[LAK on r²SCAN geometries] amorphous InGaZnO4 generated with a cooling rate of 3 K/ps, In atom (neighbours O at 2.08, 2.08, 2.15 and 2.20 Å; H at 1.82 Å; nearest metal In at 3.17 Å; 1.82 Å from the defect) at interstitial H (charge -1; as H on metal; nearest metals In at 1.8 Å, Ga at 2.7 Å, Zn at 2.9 Å, Ga at 2.9 Å and In at 2.9 Å) (remark: such values missed their lab check, which had only other elements; a learned potential made the glass; usually not the lowest form at this charge; includes a lasting rearrangement of the glass): ¹¹⁵In NQCC (C_Q) = 222 MHz, EFG asymmetry parameter η = 0.87
[HSE06 on r²SCAN geometries] amorphous 2:1:1 indium-gallium-zinc oxide, In atom (bonded to 6 O; 3.97 Å from the defect) at interstitial H (charge +1; as a hydroxyl; nearest metals In at 2.6 Å, Ga at 2.6 Å, In at 2.6 Å, Ga at 2.6 Å and In at 2.9 Å) (remark: such values missed their lab check, which had only other elements; a learned potential made the glass; includes a lasting rearrangement of the glass): ¹¹⁵In NQCC (C_Q) = -219 MHz
[r²SCAN with semicore states] amorphous 3:1:2 indium-gallium-zinc oxide, In atom (bonded to 5 O at 2.02 to 2.30 Å), quenched, defect-free, sample ID 1 (remark: such values missed their lab check, which had only other elements; a learned potential made the glass): ¹¹⁵In NQCC (C_Q) = -271 MHz
[LAK on r²SCAN geometries] amorphous In2O3 (a-In2O3), In atom (bonded to 6 O at 2.11 to 2.31 Å), quenched, defect-free, sample ID 4 (remark: such values missed their lab check, which had only other elements; a learned potential made the glass): ¹¹⁵In NQCC (C_Q) = 141 MHz